Formula  System  Functional  Result
gaseous In(NH2)  name: amidoindium  ωB97X-D3(BJ)  In-N distance 2.069 Å
Cu(100) slab with a single Al-for-Cu substitution at 3.6 Å depth  -  rev-vdW-DF2  height of Al above the clean surface's top atoms -3.52 Å; displacement of Al from the lattice site 0.04 Å; distance from Al to the nearest Cu 2.56 Å; Bader charge of Al 1.54 e; largest displacement of a host atom 0.08 Å